Calculated properties

[r²SCAN] ordered Rb₀.₇₅K₀.₂₅Te (P-6m2): E_form = -1.02 eV atom⁻¹
[r²SCAN] Ra₂IBrF₂ (P4/nmm): magnetic moment per atom = 0.00 Bohr magnetons per atom
[r²SCAN, for the best-conducting or the mean polarisation] TiNb₈C₈ (P-31m) (remark: above a zero of ε1 at 0.31 eV that is too damped to count): lowest plasmon energy (best-conducting or mean polarization) = 23.01 eV
[r²SCAN with the coupling to phonons] Y₂RhIr (Fm-3m): γ (r2SCAN) = 3.75 mJ/(mol K²)
[r²SCAN] PdO₂ (Pnnm), temperature: 600, doping: 21: conductivity effective mass m*c at 600 K for an electron concentration of 10²¹ cm⁻³ = 1.88 m₀, complexity factor Nv*K* for n-type doping of 10²¹ carriers/cm³ at 600 K = 4.6, n-type PF_best/PF_worst at 600 K and the optimal doping for the best axis = 1.3, Fermi surface complexity factor at a hole concentration of 10²¹ cm⁻³ and 600 K = 5.3, ratio of the maximum p-type power factor along the best axis to the worst-axis power factor at the same carrier concentration and 600 K = 2.1
[PBEsol] NaBaFeH₇ (Pmn2₁): D_calc = 3.35 g/cc
[isotropic Eliashberg theory in r²SCAN] MoAlB MAB phase (Cmcm): Tc obtained from the isotropic Eliashberg equations with the r²SCAN functional = 0.0 K
[r²SCAN] Li₂V₈Au₃H₇ (I-4m2): volume per atom = 10.2 A^3/atom
[r²SCAN] Rb₂SnBr₆ (P-3m1): r2SCAN-calculated ε_inf = 3.36
[r²SCAN] Ba2FeNbO6 (P4/mmm): magnetic moment per atom = 0.00 Bohr magnetons per atom
[G0W0 with spin-orbit coupling] Si₆IBr₂ (C2/m): calculated bandgap energy = 1.88 eV
[r²SCAN] GeBrF (Pnma): volume per atom = 24.6 A^3/atom